Q: What does r²SCAN give for KZnP (P6<sub>3</sub>/mmc, No. 194)?
A: The mass per unit volume is 3.10 g/cm^3, the decomposition energy ΔE<sub>d</sub> (compound minus competing phases) is -105 meV per atom and the atomization energy per atom is 2.50 eV per atom.

Q: What does r²SCAN give for Pd<sub>4</sub>PbSb<sub>3</sub> (Imm2, No. 44)?
A: The mass per unit volume is 9.89 g/cm^3, the decomposition energy ΔE<sub>d</sub> (compound minus competing phases) is -13 meV per atom, the atomization energy per atom is 3.77 eV per atom and the D(E<sub>F</sub>) is 0.36 per eV per atom.